1. RuRh<sub>2</sub>Al<sub>3</sub> in P4/mmm, no. 123, In<sub>Al</sub> (8-fold site), 1-in-12 replacement: r²SCAN+rVV10+SOC density of states within about 0.4 eV of the Fermi energy 0.285 states/eV per atom
2. ThS<sub>2</sub>(110) surface in Fm-3m, no. 225, t<sub>film</sub> = 11.7 Å: PBEsol+SOC electron affinity 3.0 eV
3. Ge<sub>3</sub>Si<sub>3</sub>N<sub>8</sub> in Cc, no. 9: DFT (PBEsol) G<sub>H</sub> 107.5 GPa, VRH-averaged elastic modulus E 273.2 GPa, Voigt-Reuss-Hill Poisson ratio ν<sub>VRH</sub> 0.271, calculated Vickers hardness (empirical relation) 16.23 GPa, longitudinal wave velocity of the polycrystalline aggregate 8.940 km s⁻¹, polycrystalline shear wave velocity 5.010 km s⁻¹
4. Hf<sub>5</sub>NbRu<sub>4</sub> in P4/mmm, no. 123: HSE06 hybrid DFT density of states within about 0.2 eV of the Fermi energy 0.345 states/eV per atom
5. GdOs<sub>2</sub>Si<sub>2</sub> in I4/mmm, no. 139: PBEsol+U density of states within about 0.4 eV of the Fermi energy 0.563 states/eV per atom, spin polarization near the Fermi level -3.18 %, maximum local spin moment 6.907 μ_B
6. In<sub>2</sub>Al<sub>3</sub>P<sub>5</sub>(11-20) surface in R3m, no. 160, t<sub>film</sub> = 6.0 Å: r2SCAN meta-GGA (remark: doubtful: it includes the strain energy of another functional's geometry) γ<sub>surf</sub> 0.9 J m-2
7. LiFeSi<sub>2</sub>O<sub>6</sub> pyroxene(110) surface in C2/c, no. 15, t<sub>film</sub> = 12.6 Å: PBEsol+DMFT (remark: not the ground state) long-time d-shell moment in the paramagnet (maximum over sites) 4.727 μ_B, maximum instantaneous local moment of a d shell 4.752 μ_B
8. Zr2Pd3NiAl2 in P3m1, neutral Ni vacancy, 32-atom cell, from the pure elements: SCAN+rVV10 (remark: doubtful: it includes the strain energy of another functional's geometry) E<sub>f</sub> 2.1 eV